r2SCAN run on InGaZnO4 in the amorphous phase, O atom (bonded to 1 In and 2 Ga; 2.88 Å from the defect) at an O vacancy holding two H (charge 0; as two H on metals; the missing O was bonded to 3 In and 1 Ga; nearest metals Ga at 1.7 Å, In at 2.1 Å, In at 2.3 Å, In at 2.6 Å and Zn at 3.4 Å) (remark: such values missed their lab check; a learned potential made the glass) finished: quadrupole coupling C_Q of ¹⁷O = 4.48 MHz, field-gradient asymmetry η = 0.63
r2SCAN with semicore states run on amorphous In-Ga-Zn oxide (In:Ga:Zn = 4:2:3), O atom (bonded to 1 In and 2 Ga at 1.84 to 2.20 Å), defect-free, quenched sample 3 (remark: such values missed their lab check; a learned potential made the glass) finished: quadrupole coupling C_Q of ¹⁷O = 4.98 MHz
r2SCAN with semicore states run on amorphous mixed oxide of indium, gallium and zinc in the atomic proportions 1:1:2, O atom (bonded to 1 In, 1 Ga and 1 Zn at 1.88 to 2.10 Å), non-defective cell, melt-quench realization 1 (remark: such values missed their lab check; a learned potential made the glass) finished: quadrupole coupling C_Q of ¹⁷O = 3.04 MHz
HSE06 on r2SCAN geometries run on amorphous In-Ga-Zn oxide (In:Ga:Zn = 2:2:1), O atom (bonded to 2 In and 1 Ga; 3.22 Å from the defect) at interstitial H (charge -1; as a hydroxyl; nearest metals Ga at 2.3 Å, In at 2.7 Å, Ga at 2.9 Å, In at 2.9 Å and Ga at 2.9 Å) (remark: such values missed their lab check; a learned potential made the glass; metals trap two of the electrons, and in HSE06 such forms are almost never as stable as charge +1) finished: quadrupole coupling C_Q of ¹⁷O = -2.86 MHz
HSE06 on r2SCAN geometries run on amorphous mixed oxide of indium, gallium and zinc in the atomic proportions 4:1:1, O atom (bonded to 2 In and 1 Ga; 3.81 Å from the defect) at interstitial H (charge +1; as a hydroxyl; nearest metals In at 2.4 Å, In at 2.6 Å, In at 2.7 Å, Zn at 2.7 Å and In at 3.1 Å) (remark: such values missed their lab check; a learned potential made the glass; the sign means little, as η is near 1) finished: quadrupole coupling C_Q of ¹⁷O = -3.99 MHz
r2SCAN run on amorphous In-Ga-O with In:Ga = 1:1, O atom (bonded to 1 In and 3 Ga; 3.93 Å from the defect) at interstitial H (charge -1; as a hydroxyl; nearest metals Ga at 2.5 Å, In at 2.6 Å, Ga at 2.8 Å, In at 3.2 Å and In at 3.3 Å) (remark: such values missed their lab check; a learned potential made the glass; metals trap two of the electrons, and in HSE06 such forms are almost never as stable as charge +1) finished: quadrupole coupling C_Q of ¹⁷O = -3.29 MHz, field-gradient asymmetry η = 0.60
HSE06 on r2SCAN geometries run on amorphous In-Ga-Zn oxide (In:Ga:Zn = 1:2:1), O atom (bonded to 2 Ga and 1 Zn; 3.02 Å from the defect) at an O vacancy holding one H (charge +1; as H on metal; the missing O was bonded to 3 Ga; nearest metals Ga at 1.7 Å, Ga at 2.7 Å, Zn at 3.2 Å, Ga at 3.3 Å and Zn at 3.5 Å) (remark: such values missed their lab check; a learned potential made the glass; the sign means little, as η is near 1) finished: quadrupole coupling C_Q of ¹⁷O = -2.89 MHz
HSE06 on r2SCAN geometries run on amorphous In-Zn oxide (In:Zn = 1:3), O atom (bonded to 2 In and 2 Zn; 3.40 Å from the defect) at an O vacancy (charge 0; the missing O was bonded to 1 In and 3 Zn; nearest metals Zn at 1.4 Å, Zn at 1.8 Å, In at 2.0 Å, Zn at 2.5 Å and Zn at 3.1 Å) (remark: such values missed their lab check; a learned potential made the glass; the structure isn't a minimum in HSE06) finished: quadrupole coupling C_Q of ¹⁷O = -1.93 MHz